Computed values

Within r2SCAN meta-GGA, GaN (gallium nitride) (space group P6_3mc) (wurtzite-type, pure shear stress on (0001) along [1-100] added to a fixed isotropic tension of 2 GPa, cell otherwise relaxed, stress and strain taken from the prestressed state) is found to have a distance between the Ga-N neighbours that the load stretches most (at 17.5% shear strain) of 1.990 Å, a distance between the Ga-N neighbours that the load stretches most (at 21% shear strain) of 2.005 Å, a distance between the Ga-N neighbours that the load stretches most (at 24.5% shear strain) of 2.023 Å, a distance between the Ga-N neighbours that the load stretches most (at 28% shear strain) of 2.044 Å, a distance between the Ga-N neighbours that the load stretches most (at 31.5% shear strain) of 2.074 Å and a distance between the Ga-N neighbours that the load stretches most (at 33.4% shear strain) of 2.103 Å.